Calculated properties

Within PBEsol on rescaled r2SCAN geometries, a free-standing (111) nanofilm (thickness 0.95 nm) of gold in Fm-3m, no. 225 (number of atomic layers: 4, T: 300 K, transport axis: [1-21]) (remark: not checked against measurements) is found to have a ballistic conductance per width of 10.7 G₀/nm, a ballistic conductance per cross-sectional area of 0.879 ×10¹⁵ S/m², a ratio to the bulk's ballistic conductance per area of 0.995 and a ratio to the bulk's conductivity (at the same constant relaxation time) of 1.02.
Within r2SCAN, a free-standing (100) nanofilm (thickness 0.47 nm) of molybdenum in Im-3m, no. 229 (number of atomic layers: 3, T: 300 K, transport axis: [011]) (remark: not checked against measurements; magnetic here, unlike the bulk, perhaps spuriously) is found to have a ballistic conductance per width of 7.89 G₀/nm, a ballistic conductance per cross-sectional area of 1.29 ×10¹⁵ S/m², a ratio to the bulk's ballistic conductance per area of 1.12, a ratio to the bulk's conductivity (at the same constant relaxation time) of 0.801 and a share of the ballistic conductance in the majority spin channel of 64 %.
A free-standing (111) nanofilm (thickness 0.23 nm) of aluminium in Fm-3m, no. 225 (1 monolayer, 300 K, transport along [1-21]) was studied in RPBE on rescaled r2SCAN geometries (remark: not checked against measurements), where its ballistic conductance per width equals 6.45 G₀/nm, its ballistic conductance per cross-sectional area equals 2.13 ×10¹⁵ S/m², its ratio to the bulk's ballistic conductance per area equals 1.44 and its ratio to the bulk's conductivity (at the same constant relaxation time) equals 1.31.
A free-standing (100) nanofilm (thickness 1.86 nm) of nickel monoaluminide in Pm-3m, no. 221 (13-atomic-layer slab, Al termination on both surfaces, 300 K, current ∥ [010]) was studied in PBEsol on rescaled r2SCAN geometries (remark: not checked against measurements), where its ballistic conductance per width (Fermi level shifted by -0.2 eV) equals 23.9 G₀/nm, its ballistic conductance per width (Fermi level shifted by -0.1 eV) equals 23.0 G₀/nm, its ballistic conductance per width (Fermi level shifted by +0.1 eV) equals 24.3 G₀/nm and its ballistic conductance per width (Fermi level shifted by +0.2 eV) equals 24.2 G₀/nm.
Within RPBE on rescaled r2SCAN geometries, a free-standing 4.95 nm thick (111) film of Al3Sc in Pm-3m (21 atomic layers, 300 K, current along [1-21]) (remark: not checked against measurements) is found to have a ballistic conductance per width of 25.2 G₀/nm, a ballistic conductance per cross-sectional area of 0.389 ×10¹⁵ S/m², a ratio to the bulk's ballistic conductance per area of 0.700 and a ratio to the bulk's conductivity (at the same constant relaxation time) of 0.530.
A free-standing (111) nanofilm (thickness 1.4 nm) of cobalt metal in Fm-3m, no. 225 (number of atomic layers: 7, T: 300 K, transport axis: [10-1]) was studied in PBEsol (remark: not checked against measurements), where its ballistic conductance per width equals 24.8 G₀/nm, its ballistic conductance per cross-sectional area equals 1.38 ×10¹⁵ S/m², its ratio to the bulk's ballistic conductance per area equals 0.827, its ratio to the bulk's conductivity (at the same constant relaxation time) equals 0.797 and its share of the ballistic conductance in the majority spin channel equals 38 %.
A free-standing (100) nanofilm (thickness 1.16 nm) of iridium in Fm-3m, no. 225 (6 atomic planes, ordered array of 6.7 O adatoms per nm² on the upper surface, at 300 K, current flow in the [011] direction) was studied in RPBE on rescaled r2SCAN geometries (remark: not checked against measurements), where its ballistic conductance per width (Fermi level shifted by -0.2 eV) equals 18.5 G₀/nm, its ballistic conductance per width (Fermi level shifted by -0.1 eV) equals 18.1 G₀/nm, its ballistic conductance per width (Fermi level shifted by +0.1 eV) equals 19.2 G₀/nm and its ballistic conductance per width (Fermi level shifted by +0.2 eV) equals 18.3 G₀/nm.
A free-standing (110) nanofilm (thickness 0.84 nm) of rhodium aluminide in Pm-3m, no. 221 (number of atomic layers: 4, T: 300 K, transport axis: [001]) was studied in PBEsol on rescaled r2SCAN geometries (remark: not checked against measurements), where its ballistic conductance per width equals 8.07 G₀/nm, its ballistic conductance per cross-sectional area equals 0.743 ×10¹⁵ S/m², its ratio to the bulk's ballistic conductance per area equals 1.54 and its ratio to the bulk's conductivity (at the same constant relaxation time) equals 1.21.
Within RPBE on rescaled r2SCAN geometries, a free-standing 0.75 nm thick (100) film of RuAl in Pm-3m (5 atomic layers, both faces Al-terminated, with 5.6 N atoms/nm² adsorbed in an ordered layer on the top face, 300 K, current along [011]) (remark: not checked against measurements) is found to have a ballistic conductance per width of 6.93 G₀/nm, a ballistic conductance per cross-sectional area of 0.711 ×10¹⁵ S/m², a ratio to the bulk's ballistic conductance per area of 0.536, a ratio to the bulk's conductivity (at the same constant relaxation time) of 0.539 and a ratio to the clean film's ballistic conductance (along the same crystal direction) of 1.54.
Within r2SCAN, a free-standing (010) nanofilm (thickness 1.84 nm) of nickel monosilicide in Pnma, no. 62 (11 atomic planes, ordered array of 3.5 N adatoms per nm² on the upper surface, at 300 K, current flow in the [100] direction) (remark: not checked against measurements) is found to have a ballistic conductance per width of 11.5 G₀/nm, a ballistic conductance per cross-sectional area of 0.484 ×10¹⁵ S/m², a ratio to the bulk's ballistic conductance per area of 0.748, a ratio to the bulk's conductivity (at the same constant relaxation time) of 0.544 and a ratio to the clean film's ballistic conductance (along the same crystal direction) of 0.793.
A free-standing (111) nanofilm (thickness 0.82 nm) of cobalt disilicide in Fm-3m, no. 225 (8-layer slab, Si-terminated on both sides, outermost Si–Si interlayer spacing 1.53 Å before relaxation, transport along [1-21] at 300 K) was studied in PBEsol on rescaled r2SCAN geometries (remark: not checked against measurements), where its ballistic conductance per width equals 6.94 G₀/nm, its ballistic conductance per cross-sectional area equals 0.657 ×10¹⁵ S/m², its ratio to the bulk's ballistic conductance per area equals 0.803 and its ratio to the bulk's conductivity (at the same constant relaxation time) equals 0.683.
A free-standing (110) nanofilm (thickness 0.64 nm) of IrAl in Pm-3m, no. 221 (3 atomic planes, ordered array of 7.9 N adatoms per nm² on the upper surface, at 300 K, current flow in the [001] direction) was studied in PBEsol + non-self-consistent spin-orbit coupling on rescaled r2SCAN geometries (remark: not checked against measurements), where its ballistic conductance per width equals 7.14 G₀/nm, its ballistic conductance per cross-sectional area equals 0.872 ×10¹⁵ S/m², its ratio to the bulk's ballistic conductance per area equals 2.68, its ratio to the bulk's conductivity (at the same constant relaxation time) equals 1.85 and its ratio to the clean film's ballistic conductance (along the same crystal direction) equals 0.835.
A free-standing (0001) nanofilm (thickness 2.99 nm) of elemental ruthenium in P6_3/mmc, no. 194 (14 atomic planes, ordered array of 7.9 O adatoms per nm² on the upper surface, at 300 K, current flow in the [1-100] direction) was studied in RPBE on rescaled r2SCAN geometries (remark: not checked against measurements; a slightly lower magnetic state may exist), where its ballistic conductance per width equals 51.1 G₀/nm, its ballistic conductance per cross-sectional area equals 1.31 ×10¹⁵ S/m², its ratio to the bulk's ballistic conductance per area equals 0.950, its ratio to the bulk's conductivity (at the same constant relaxation time) equals 0.739 and its ratio to the clean film's ballistic conductance (along the same crystal direction) equals 0.907.
A free-standing 0.88 nm thick (100) film of CoSi in P213 (16 atomic layers, both faces Co/Si-terminated and cut 0.87 Å above the next Co/Si layer, 300 K, current along the more conductive in-plane <100> axis) was studied in r2SCAN (remark: not checked against measurements; magnetic here, unlike the bulk, perhaps spuriously; functionals differ widely on its moments), where its ballistic conductance per width equals 2.26 G₀/nm, its ballistic conductance per cross-sectional area equals 0.200 ×10¹⁵ S/m², its ratio to the bulk's ballistic conductance per area equals 3.04, its ratio to the bulk's conductivity (at the same constant relaxation time) equals 4.51 and its share of the ballistic conductance in the majority spin channel equals 58 %.
Within PBEsol on rescaled r2SCAN geometries, a free-standing (111) nanofilm (thickness 4.98 nm) of metallic silver in Fm-3m, no. 225 (number of atomic layers: 21, T: 300 K, transport axis: [1-21]) (remark: not checked against measurements) is found to have a ballistic conductance per width of 53.9 G₀/nm, a ballistic conductance per cross-sectional area of 0.849 ×10¹⁵ S/m², a ratio to the bulk's ballistic conductance per area of 0.959 and a ratio to the bulk's conductivity (at the same constant relaxation time) of 0.937.
A free-standing (111) nanofilm (thickness 4.07 nm) of platinum in Fm-3m, no. 225 (number of atomic layers: 18, T: 300 K, transport axis: [1-21]) was studied in PBEsol + non-self-consistent spin-orbit coupling (remark: not checked against measurements), where its ballistic conductance per width (Fermi level shifted by -0.2 eV) equals 85.1 G₀/nm, its ballistic conductance per width (Fermi level shifted by -0.1 eV) equals 87.0 G₀/nm, its ballistic conductance per width (Fermi level shifted by +0.1 eV) equals 68.3 G₀/nm and its ballistic conductance per width (Fermi level shifted by +0.2 eV) equals 60.9 G₀/nm.
A free-standing 2.4 nm thick (110) film of CoAl in Pm-3m (12 atomic layers, 300 K, current along [001]) was studied in PBEsol (remark: not checked against measurements), where its ballistic conductance per width (Fermi level shifted by -0.2 eV) equals 17.9 G₀/nm, its ballistic conductance per width (Fermi level shifted by -0.1 eV) equals 16.5 G₀/nm, its ballistic conductance per width (Fermi level shifted by +0.1 eV) equals 18.2 G₀/nm and its ballistic conductance per width (Fermi level shifted by +0.2 eV) equals 21.8 G₀/nm.
Within PBEsol + non-self-consistent spin-orbit coupling on rescaled r2SCAN geometries, a free-standing 1.75 nm thick (0001) film of MoP in P-6m2 (11 atomic layers, both faces Mo-terminated, with 5.5 F atoms/nm² adsorbed in an ordered layer on the top face, 300 K, current along [1-100]) (remark: not checked against measurements) is found to have a ballistic conductance per width (Fermi level shifted by -0.2 eV) of 14.6 G₀/nm, a ballistic conductance per width (Fermi level shifted by -0.1 eV) of 13.6 G₀/nm, a ballistic conductance per width (Fermi level shifted by +0.1 eV) of 13.5 G₀/nm and a ballistic conductance per width (Fermi level shifted by +0.2 eV) of 12.9 G₀/nm.
A free-standing (10-10) nanofilm (thickness 0.51 nm) of tungsten monocarbide in P-6m2, no. 187 (C-terminated upper face, dissimilar lower face, 4 atomic layers, I ∥ [0001] at 300 K) was studied in PBEsol on rescaled r2SCAN geometries (remark: not checked against measurements; functionals differ widely on its moments), where its ballistic conductance per width equals 8.62 G₀/nm, its ballistic conductance per cross-sectional area equals 1.33 ×10¹⁵ S/m², its ratio to the bulk's ballistic conductance per area equals 5.42, its ratio to the bulk's conductivity (at the same constant relaxation time) equals 3.54 and its share of the ballistic conductance in the better-conducting spin channel equals 55 %.
Within RPBE on rescaled r2SCAN geometries, a free-standing (0001) nanofilm (thickness 0.72 nm) of tantalum(III) nitride in P-6m2, no. 187 (conduction along [1-100] at 300 K, ordered array of 6.7 chlorine adatoms per nm² on the upper face of 5 atomic layers ending in tantalum on both sides) (remark: not checked against measurements; a slightly lower magnetic state may exist; the adsorbed atoms are so close that they probably repel and overlap) is found to have a ballistic conductance per width of 4.57 G₀/nm, a ballistic conductance per cross-sectional area of 0.487 ×10¹⁵ S/m², a ratio to the bulk's ballistic conductance per area of 11.8 and a ratio to the bulk's conductivity (at the same constant relaxation time) of 9.57.
A free-standing 0.78 nm thick (001) film of MoSi2 in I4/mmm (6 atomic layers, both faces Si-terminated and cut 1.29 Å above the next Mo layer, with 9.7 N atoms/nm² adsorbed in an ordered layer on the top face, 300 K, current along [110]) was studied in r2SCAN (remark: not checked against measurements), where its ballistic conductance per width equals 6.04 G₀/nm, its ballistic conductance per cross-sectional area equals 0.598 ×10¹⁵ S/m², its ratio to the bulk's ballistic conductance per area equals 5.32 and its ratio to the bulk's conductivity (at the same constant relaxation time) equals 3.65.
A free-standing (100) nanofilm (thickness 1.46 nm) of PtAl in P2_13, no. 198 (thickness: 12 atomic layers, termination on both faces: Al/Pt cut 0.92 Å above the next Al/Pt layer, temperature: 300 K, current direction: more conductive in-plane <100>) was studied in PBEsol on rescaled r2SCAN geometries (remark: not checked against measurements), where its ballistic conductance per width equals 5.00 G₀/nm, its ballistic conductance per cross-sectional area equals 0.265 ×10¹⁵ S/m², its ratio to the bulk's ballistic conductance per area equals 1.27 and its ratio to the bulk's conductivity (at the same constant relaxation time) equals 1.15.
Within r2SCAN, a free-standing (110) nanofilm (thickness 0.62 nm) of ruthenium monosilicide in Pm-3m, no. 221 (number of atomic layers: 3, T: 300 K, transport axis: [001]) (remark: not checked against measurements) is found to have a ballistic conductance per width of 7.71 G₀/nm, a ballistic conductance per cross-sectional area of 0.965 ×10¹⁵ S/m², a ratio to the bulk's ballistic conductance per area of 2.23 and a ratio to the bulk's conductivity (at the same constant relaxation time) of 1.26.
A free-standing (110) nanofilm (thickness 1.13 nm) of copper dialuminide in I4/mcm, no. 140 (atomic layers: 11, termination: Al on Cu (both faces), unrelaxed first interlayer spacing: 0.77 Å, temperature: 300 K, current direction: [1-1-1]) was studied in r2SCAN (remark: not checked against measurements), where its ballistic conductance per width equals 12.8 G₀/nm, its ballistic conductance per cross-sectional area equals 0.879 ×10¹⁵ S/m², its ratio to the bulk's ballistic conductance per area equals 0.920 and its ratio to the bulk's conductivity (at the same constant relaxation time) equals 0.810.